DFT results

Task: estimate the r²SCAN result for the SnCa2SrO (110) surface (No. 123).
Answer: valence band maximum below the vacuum level 2.12 eV

Task: estimate the r²SCAN+rVV10 result for the CdLu2S4 (101) surface (No. 62).
Answer: valence band maximum below the vacuum level 5.37 eV

Task: estimate the r²SCAN result for the TaAlO4 (100) surface (No. 109).
Answer: valence band maximum below the vacuum level 7.99 eV

Task: estimate the r²SCAN result for the ZnYAsO (0001) surface (No. 166).
Answer: valence band maximum below the vacuum level 4.08 eV

Q: What does r²SCAN+rVV10 give for the PaKO3 (100) surface (No. 221)?
A: The valence band maximum below the vacuum level is 4.37 eV.

Task: estimate the r²SCAN+rVV10 result for the half-Heusler CoTiSb (110) surface (spin polarization neglected).
Answer: valence band maximum below the vacuum level 4.49 eV

Task: estimate the r²SCAN+rVV10 result for the calcite-type LuBO3 (10-14) surface.
Answer: valence band maximum below the vacuum level 6.54 eV

Q: What does r²SCAN give for the OsPS (100) surface (No. 14)?
A: The valence band maximum below the vacuum level is 5.31 eV.